Calculated properties

gas-phase ligand exchange TaH3Cp2 + Zn(C2H5)2 → TaH2(C2H5)Cp2 + ZnH(C2H5) | ωB97M-V//ωB97X-D3(BJ) | Eckart transmission coefficient for the highest-energy transition state at 100 °C: 1 | Eckart transmission coefficient for the highest-energy transition state at 200 °C: 1 | Eckart transmission coefficient for the highest-energy transition state at 300 °C: 1 | Eckart transmission coefficient for the highest-energy transition state at 400 °C: 1
gas-phase addition MoO2Br2 + SiCl(CH3)3 → MoO(Si(CH3)3(O))Br2Cl | ωB97M-V//ωB97X-D3(BJ) | Eckart transmission coefficient for the highest-energy transition state at 100 °C: 1 | Eckart transmission coefficient for the highest-energy transition state at 200 °C: 1 | Eckart transmission coefficient for the highest-energy transition state at 300 °C: 1 | Eckart transmission coefficient for the highest-energy transition state at 400 °C: 1
gas-phase abstraction Rh(EtCp)(chd) + OH → Rh(cyclo[C(CH2CH2)CHCHCHCH])(chd) + H2O, chd: 1,3-cyclohexadiene | ωB97M-V//ωB97X-D3(BJ) | Eckart transmission coefficient for the highest-energy transition state at 100 °C: 1 | Eckart transmission coefficient for the highest-energy transition state at 200 °C: 1 | Eckart transmission coefficient for the highest-energy transition state at 300 °C: 1 | Eckart transmission coefficient for the highest-energy transition state at 400 °C: 1
gas-phase ligand exchange Al(CH3)2Cl + Si(CH3)3(N(CH3)2) → Al(N(CH3)2)(CH3)Cl + Si(CH3)4 | ωB97M-V//ωB97X-D3(BJ) | Eckart transmission coefficient for the highest-energy transition state at 100 °C: 1 | Eckart transmission coefficient for the highest-energy transition state at 200 °C: 1 | Eckart transmission coefficient for the highest-energy transition state at 300 °C: 1 | Eckart transmission coefficient for the highest-energy transition state at 400 °C: 1